DFT results

Compound & Symmetry & Functional & Remark & Energy of mixing ΔE_mix (reference states: CuPSe and AgPSe, both in space group Pnma) [meV atom⁻¹] \\
\hline
AgCuP₂Se₂ & Pmc2₁ & hybrid DFT (HSE06) & doubtful: it includes the strain energy of another functional's geometry & 16.59 \\